* wurtzite gallium(III) nitride, Fe<sub>i</sub> defect, charge +2, spin 2, about Cs symmetry, nucleus: Ga with 4 N at 1.85 to 2.07 Å and 1 Fe at 2.40 Å, 2.4 Å from the atom with the most spin, mean of 2 alike: r²SCAN on HSE06 geometries (remark: the isotropic part lacks core polarization; in a test radical the isotropic part was over 25% off the all-electron value) A<sub>iso</sub>(⁶⁹Ga) -19.5 MHz, axial hyperfine coupling constant b of ⁶⁹Ga (with A∥ = a + 2b) 0.97 MHz